Computed values

When Ga5ZnZr2 (Cmmm) is calculated with PET-MAD-S 1.6 (machine-learned potential), the lowest optical-branch frequency at the BZ center (negative for an imaginary mode) is -76.39 1/cm.